First-principles data

| Compound | Space group | Case | Method | Remark | Result |
|---|---|---|---|---|---|
| orthorhombic Zr2TiV6Mn3 | Immm | +1% uniaxial strain along [001], other dimensions held | BLYP | - | density of states within about 0.4 eV of the Fermi level 1.091 states/eV per atom |
| Nb2Co8NiTi | P3m1 | - | DFT (r2SCAN) | doubtful | density of states within about 0.4 eV of the Fermi level 1.105 states/eV per atom; spin polarisation near the Fermi level -33.99 %; largest spin moment on one atom 1.699 μB |
| tetragonal V2GaS4 | I4_1/amd | - | DFT (PBEsol) | - | density of states within about 0.4 eV of the Fermi level 0.612 states/eV per atom; shear modulus (Hill average) 26.90 GPa; Young's modulus (Hill average) 73.79 GPa; largest spin moment on one atom 1.798 μB; Poisson's ratio (Hill average) 0.371; longitudinal speed of sound in a polycrystal 5.687 km/s |
| cubic Y2Mo2O7 | Fd-3m | +1.6% uniaxial strain along [001] | DFT (PBEsol) | - | density of states within about 0.4 eV of the Fermi level 0.303 states/eV per atom; spin polarisation near the Fermi level 84.10 %; largest spin moment on one atom 1.077 μB; energy relative to the unstrained cell 2.228 meV/atom; uniaxial stress, positive in tension 3.848 GPa |
| Ti6O | P-31c | +3.6% biaxial strain in the (10-10) plane | TM | - | density of states within about 0.4 eV of the Fermi level 0.905 states/eV per atom |
| trigonal ordered SnReSe2.5Te1.5 | P3m1 | - | GAM | - | density of states within about 0.4 eV of the Fermi level 0.590 states/eV per atom |
| W2Au10Zn3Pd | Amm2 | -0.5% biaxial strain in the (001) plane | DFT (r2SCAN) | - | density of states within about 0.4 eV of the Fermi level 0.442 states/eV per atom; energy relative to the unstrained cell 0.346 meV/atom; mean in-plane stress, positive in tension -0.705 GPa |
| WMo2TaO8 | P2/m | +1.12% shear strain between [100] and [001] | OFR2 | - | density of states within about 0.4 eV of the Fermi level 0.432 states/eV per atom |
| Mg6Zn4CdSi | Cmmm | - | BEEF-vdW | doubtful | density of states within about 0.4 eV of the Fermi level 0.322 states/eV per atom |
| orthorhombic MgFeIr | Imma | spins 90° spiral | DFT (PBEsol) | - | density of states within about 0.4 eV of the Fermi level 0.929 states/eV per atom; largest spin moment on one atom 2.123 μB; energy relative to the parallel start 31.10 meV per Fe atom |
| hexagonal Ti5In3 | P6_3/mcm | - | DFT (r2SCAN) | - | density of states within about 0.4 eV of the Fermi level 1.071 states/eV per atom |
| Ca2CoCuN2 | Pmmm | - | DFT-LDA | - | density of states within about 0.4 eV of the Fermi level 0.556 states/eV per atom; largest spin moment on one atom 0.723 μB |
| trigonal Zr3NbAl2C2 | P-3m1 | - | rMGGAC | - | density of states within about 0.4 eV of the Fermi level 0.337 states/eV per atom |
| Sr2PtAuIn12 | I4/mmm | - | AM05 | - | density of states within about 0.4 eV of the Fermi level 0.319 states/eV per atom |
| monoclinic Sc6TeSe4 | C2/m | - | r2SCAN+rVV10 | - | density of states within about 0.4 eV of the Fermi level 0.618 states/eV per atom |
| Ru2SiGe | P3m1 | - | WC | doubtful | density of states within about 0.4 eV of the Fermi level 0.218 states/eV per atom |